Computed values

* Ga3AlBN5 in R3m: PET-MAD-S 1.6 (machine-learned potential) (remark: without LO-TO splitting) highest Γ-point phonon frequency 1127 cm-1
* Cu4 Ga2 Y1 in No. 139: HSE06 (remark: doubtful: it includes the strain energy of another functional's geometry) formation energy -0.32 eV atom⁻¹
* Br2 Cl1 Cs4 F4 I1 in No. 38: LDA theoretical band gap E_g 2.21 eV
* Co1 Mn1 Te1 in No. 216: rMS-RPBEl volume 16.5 Å³/atom
* Pt1 Se3 Te1 Zr1 in No. 156: r²SCAN+rVV10 volume 24.9 Å³/atom
* ordered Cd0.2Zn0.8S0.4Te0.6 in No. 160, +1.6% biaxial strain in the (10-10) plane: HSE06 theoretical minimum direct energy gap 1.174 eV, strain energy 3.972 meV atom⁻¹, average in-plane stress (tensile positive) 1.487 GPa
* As1 Ir4 Sb3 Se4 in No. 146: PBEsol reciprocal of the direction-averaged inverse hole effective mass 0.388 m_0, polycrystalline shear modulus in the Voigt-Reuss-Hill approximation 89.93 GPa, Young's modulus (Voigt–Reuss–Hill average) 225.9 GPa, highest phonon frequency at q = 0 for the cell used in the calculation 247.9 cm-1, mixing enthalpy with respect to P213 IrSbSe and P213 IrAsSe 20.55 meV atom⁻¹, Poisson's ratio (Voigt–Reuss–Hill average) 0.256
* In3 P1 Sb2 in No. 25: TM theoretical band gap E_g 0.00 eV